- amorphous In-Ga oxide (In:Ga = 1:1), O atom (neighbours Ga at 1.82 Å (which has 4 O), In at 2.07 Å (5 O), In at 2.09 Å (6 O)), defect-free, quenched sample 7, 1 eV broadening, energy scale calibrated to ZnO's measured peak: LAK with a full core hole on r2SCAN geometries (remark: such values missed their lab check; a learned potential made the glass) O K-edge absorption onset at a cross section of 0.25 Mb 532.10 eV, centroid energy of the O K-edge absorption spectrum between 528 and 548 eV 538.67 eV, O K-edge XAS peak position (1st of 3 peaks) 533.3 eV, energy position of oxygen K-edge XANES peak 2 of 3 538.7 eV, position of the 3rd of 3 oxygen K-edge X-ray absorption peaks 547.4 eV
- amorphous phase of In-Ga-Zn-O with 10:1:1 cation stoichiometry, O atom (neighbours Ga at 1.91 Å (which has 5 O), Zn at 2.05 Å (5 O), In at 2.31 Å (6 O), In at 2.57 Å (6 O)), defect-free, quenched sample 7, rearranged to a lower form, 1 eV broadening, energy scale calibrated to ZnO's measured peak: r2SCAN with a full core hole (remark: such values missed their lab check; a learned potential made the glass) O K-edge absorption onset at a cross section of 0.25 Mb 531.69 eV, centroid energy of the O K-edge absorption spectrum between 528 and 548 eV 538.29 eV, O K-edge XAS peak position (1st of 3 peaks) 533.5 eV, energy position of oxygen K-edge XANES peak 2 of 3 537.9 eV, position of the 3rd of 3 oxygen K-edge X-ray absorption peaks 546.5 eV
- amorphous In-Zn oxide (In:Zn = 5:1), O atom (of those within 4 Å) whose 1s level changes most at an O vacancy (charge 0): LAK with a full core hole on r2SCAN geometries (remark: such values missed their lab check; a learned potential made the glass; most sites may ionize in a larger cell; some sites aren't minima in HSE06; some sites include a lasting rearrangement of the glass) photon energy at which the O K-edge cross-section first reaches 0.25 Mb, averaged over the 8 sites bonded to 3 In and 1 Zn (1 eV broadening, calibrated to the measured ZnO peak) 531.38 eV, O K-edge onset for O bonded to 4 In (σ = 0.25 Mb, 1 eV broadening, calibrated to expt. ZnO peak, avg. of 4 sites) 531.24 eV, centroid of the O K-edge X-ray absorption spectrum between 528 and 548 eV, broadened by 1 eV, aligned to the experimental peak of ZnO and averaged over 21 sites 538.25 eV, O K-edge absorption centroid (528–548 eV, 1 eV broadening, calibrated to the measured ZnO peak, minimum over 21 sites) 537.69 eV, highest O K-edge XAS centroid among 21 sites (528–548 eV window, 1 eV broadening, aligned to the experimental peak of ZnO) 538.63 eV, 1σ scatter in the centre of gravity of the oxygen K-edge absorption among 21 sites 0.26 eV
- amorphous ternary oxide containing indium and zinc in a mole ratio of 2 to 1, O atom (neighbours In at 2.07 Å (which has 5 O), In at 2.08 Å (6 O), In at 2.14 Å (6 O), Zn at 2.20 Å (5 O)), defect-free, quenched sample 8, 1 eV broadening, energy scale calibrated to ZnO's measured peak: LAK with a full core hole on r2SCAN geometries (remark: such values missed their lab check; a learned potential made the glass) O K-edge absorption onset at a cross section of 0.25 Mb 531.62 eV, centroid energy of the O K-edge absorption spectrum between 528 and 548 eV 538.44 eV, O K-edge XAS peak position (1st of 3 peaks) 533.0 eV, energy position of oxygen K-edge XANES peak 2 of 3 537.2 eV, position of the 3rd of 3 oxygen K-edge X-ray absorption peaks 539.4 eV
- amorphous In-Ga-Zn oxide (In:Ga:Zn = 1:1:2), O atom (neighbours Ga at 1.84 Å (which has 4 O), Zn at 1.91 Å (4 O), Zn at 1.93 Å (4 O)), defect-free, quenched sample 5, 1 eV broadening, energy scale calibrated to ZnO's measured peak: r2SCAN with a full core hole (remark: such values missed their lab check; a learned potential made the glass) O K-edge absorption onset at a cross section of 0.25 Mb 532.11 eV, centroid energy of the O K-edge absorption spectrum between 528 and 548 eV 538.60 eV, oxygen K-shell absorption peak energy Ep (only peak) 536.6 eV
- amorphous ternary oxide containing gallium and zinc in a mole ratio of 1 to 1, O atom (neighbours Ga at 1.88 Å (which has 4 O), Zn at 1.93 Å (4 O), Ga at 1.96 Å (5 O)), defect-free, quenched sample 1, 1 eV broadening, energy scale calibrated to ZnO's measured peak: r2SCAN with half a core hole (remark: such values missed their lab check; a learned potential made the glass) O K-edge absorption onset at a cross section of 0.25 Mb 532.41 eV, centroid energy of the O K-edge absorption spectrum between 528 and 548 eV 539.09 eV, O K-edge XAS peak position (1st of 5 peaks) 534.3 eV, energy position of oxygen K-edge XANES peak 2 of 5 536.6 eV, position of the 3rd of 5 oxygen K-edge X-ray absorption peaks 540.4 eV, X-ray absorption peak energy Ep (O K edge, 4th of 5 peaks) 544.3 eV
- amorphous ternary oxide containing gallium and zinc in a mole ratio of 1 to 2, O atom (neighbours Ga at 1.84 Å (which has 4 O), Zn at 1.87 Å (4 O), Zn at 1.99 Å (4 O); 2.63 Å from the defect) at an O vacancy (charge +2; the missing O was bonded to 1 Ga and 2 Zn; nearest metals Zn at 2.1 Å, Ga at 2.5 Å, Zn at 2.5 Å, Ga at 2.6 Å and Ga at 3.7 Å), 1 eV broadening, energy scale calibrated to ZnO's measured peak: LAK with a full core hole on r2SCAN geometries (remark: such values missed their lab check; a learned potential made the glass) O K-edge absorption onset at a cross section of 0.25 Mb 532.11 eV, centroid energy of the O K-edge absorption spectrum between 528 and 548 eV 538.56 eV, O K-edge XAS peak position (1st of 3 peaks) 533.6 eV, energy position of oxygen K-edge XANES peak 2 of 3 536.5 eV, position of the 3rd of 3 oxygen K-edge X-ray absorption peaks 544.3 eV
- InGaZnO₄ in a low-density amorphous state at 4.75 g/cm³, O atom (neighbours Ga at 1.81 Å (which has 4 O), Zn at 1.84 Å (3 O), Zn at 1.91 Å (4 O)), defect-free, quenched sample 7, 1 eV broadening, energy scale calibrated to ZnO's measured peak: LAK with a full core hole on r2SCAN geometries (remark: such values missed their lab check; a learned potential made the glass) O K-edge absorption onset at a cross section of 0.25 Mb 532.50 eV, centroid energy of the O K-edge absorption spectrum between 528 and 548 eV 538.55 eV, oxygen K-shell absorption peak energy Ep (only peak) 535.4 eV
- amorphous ternary oxide containing gallium and zinc in a mole ratio of 2 to 1, O atom (of those within 4 Å) whose 1s level changes most at an O vacancy (charge 0): r2SCAN with a full core hole (remark: such values missed their lab check; a learned potential made the glass; some sites include a lasting rearrangement of the glass) photon energy at which the O K-edge cross-section first reaches 0.25 Mb, averaged over the 3 sites bonded to 1 Ga and 3 Zn (1 eV broadening, calibrated to the measured ZnO peak) 532.15 eV, centroid of the O K-edge X-ray absorption spectrum between 528 and 548 eV, broadened by 1 eV, aligned to the experimental peak of ZnO and averaged over 32 sites 538.75 eV, O K-edge absorption centroid (528–548 eV, 1 eV broadening, calibrated to the measured ZnO peak, minimum over 32 sites) 538.28 eV, highest O K-edge XAS centroid among 32 sites (528–548 eV window, 1 eV broadening, aligned to the experimental peak of ZnO) 539.26 eV, 1σ scatter in the centre of gravity of the oxygen K-edge absorption among 32 sites 0.22 eV, mean O K-edge absorption centroid energy of the 11 O atoms bonded to 2 Ga and 1 Zn (window 528–548 eV, broadening 1 eV, energy scale calibrated to the measured peak of ZnO) 538.79 eV
- amorphous phase of In-Ga-Zn-O with 3:2:1 cation stoichiometry, O atom (neighbours In at 2.06 Å (which has 6 O), In at 2.12 Å (5 O), In at 2.13 Å (6 O), In at 2.18 Å (6 O)), defect-free, quenched sample 1, 1 eV broadening, energy scale calibrated to ZnO's measured peak: r2SCAN with half a core hole (remark: such values missed their lab check; a learned potential made the glass) O K-edge absorption onset at a cross section of 0.25 Mb 531.64 eV, centroid energy of the O K-edge absorption spectrum between 528 and 548 eV 539.01 eV, O K-edge XAS peak position (1st of 3 peaks) 533.6 eV, energy position of oxygen K-edge XANES peak 2 of 3 537.3 eV, position of the 3rd of 3 oxygen K-edge X-ray absorption peaks 540.1 eV
- amorphous In-Ga-Zn oxide (In:Ga:Zn = 2:2:1), mean spectrum of 8 random O atoms, defect-free, quenched sample 5, 1 eV broadening, energy scale calibrated to ZnO's measured peak: LAK with a full core hole on r2SCAN geometries (remark: such values missed their lab check; a learned potential made the glass) O K-edge absorption onset at a cross section of 0.25 Mb 531.98 eV, centroid energy of the O K-edge absorption spectrum between 528 and 548 eV 538.40 eV, oxygen K-shell absorption peak energy Ep (only peak) 534.5 eV
- amorphous Ga-Zn oxide (Ga:Zn = 1:5), O atom (neighbours Zn at 1.83 Å (which has 3 O), Zn at 1.89 Å (5 O), Zn at 1.94 Å (4 O); 3.22 Å from the defect) at an O vacancy (charge +2; the missing O was bonded to 4 Zn; nearest metals Zn at 2.3 Å, Zn at 2.7 Å, Zn at 2.8 Å, Zn at 3.4 Å and Zn at 3.7 Å), 1 eV broadening, energy scale calibrated to ZnO's measured peak: r2SCAN with a full core hole (remark: such values missed their lab check; a learned potential made the glass) O K-edge absorption onset at a cross section of 0.25 Mb 531.14 eV, centroid energy of the O K-edge absorption spectrum between 528 and 548 eV 538.56 eV, O K-edge XAS peak position (1st of 3 peaks) 535.0 eV, energy position of oxygen K-edge XANES peak 2 of 3 539.8 eV, position of the 3rd of 3 oxygen K-edge X-ray absorption peaks 544.9 eV
- amorphous ternary oxide containing indium and zinc in a mole ratio of 1 to 5, O atom (of a hydroxyl; neighbours Zn at 1.98 Å (which has 4 O), Zn at 2.00 Å (4 O), Zn at 2.13 Å (4 O); H at 0.968 Å; 0.97 Å from the defect) at interstitial H (charge +1; as a hydroxyl; nearest metals Zn at 2.5 Å, Zn at 2.5 Å, Zn at 2.6 Å, Zn at 2.7 Å and Zn at 2.8 Å), 1 eV broadening, energy scale calibrated to ZnO's measured peak: LAK with a full core hole on r2SCAN geometries (remark: such values missed their lab check; a learned potential made the glass; includes a lasting rearrangement of the glass) O K-edge absorption onset at a cross section of 0.25 Mb 532.99 eV, centroid energy of the O K-edge absorption spectrum between 528 and 548 eV 539.38 eV, O K-edge XAS peak position (1st of 3 peaks) 536.5 eV, energy position of oxygen K-edge XANES peak 2 of 3 538.8 eV, position of the 3rd of 3 oxygen K-edge X-ray absorption peaks 542.8 eV
- amorphous phase of In-Ga-Zn-O with 1:1:4 cation stoichiometry, O atom (neighbours Ga at 1.90 Å (which has 4 O), Zn at 2.03 Å (4 O), Zn at 2.14 Å (4 O), In at 2.17 Å (4 O)), defect-free, quenched sample 6, 1 eV broadening, energy scale calibrated to ZnO's measured peak: r2SCAN with a full core hole (remark: such values missed their lab check; a learned potential made the glass) O K-edge absorption onset at a cross section of 0.25 Mb 531.96 eV, centroid energy of the O K-edge absorption spectrum between 528 and 548 eV 538.44 eV, O K-edge XAS peak position (1st of 3 peaks) 535.1 eV, energy position of oxygen K-edge XANES peak 2 of 3 537.6 eV, position of the 3rd of 3 oxygen K-edge X-ray absorption peaks 544.4 eV
- amorphous ternary oxide containing indium and gallium in a mole ratio of 1 to 5, O atom (neighbours Ga at 1.83 Å (which has 5 O), Ga at 1.92 Å (5 O), In at 2.16 Å (6 O)), defect-free, quenched sample 4, 1 eV broadening, energy scale calibrated to ZnO's measured peak: LAK with a full core hole on r2SCAN geometries (remark: such values missed their lab check; a learned potential made the glass) O K-edge absorption onset at a cross section of 0.25 Mb 532.25 eV, centroid energy of the O K-edge absorption spectrum between 528 and 548 eV 538.90 eV, O K-edge XAS peak position (1st of 2 peaks) 533.8 eV, energy position of oxygen K-edge XANES peak 2 of 2 539.7 eV
- amorphous phase of In-Ga-Zn-O with 3:1:2 cation stoichiometry, O atom (neighbours Zn at 1.98 Å (which has 4 O), Zn at 1.99 Å (5 O), In at 2.12 Å (6 O), In at 2.26 Å (5 O)), defect-free, quenched sample 6, 1 eV broadening, energy scale calibrated to ZnO's measured peak: LAK with a full core hole on r2SCAN geometries (remark: such values missed their lab check; a learned potential made the glass) O K-edge absorption onset at a cross section of 0.25 Mb 531.84 eV, centroid energy of the O K-edge absorption spectrum between 528 and 548 eV 538.31 eV, O K-edge XAS peak position (1st of 3 peaks) 535.2 eV, energy position of oxygen K-edge XANES peak 2 of 3 537.6 eV, position of the 3rd of 3 oxygen K-edge X-ray absorption peaks 543.5 eV